Simulation summary

Within PBEsol on HSE06 geometries, the (V_{Al}–S_{N}) defect complex in wurtzite AlN (net charge +1, electron spin 3/2, roughly Cs local symmetry) (remark: the ground state is unsure) is found to have a total net spin on aluminum atoms of 0.11 electrons, a total net spin on nitrogen atoms of 2.67 electrons and a total net spin on sulfur atoms of 0.22 electrons.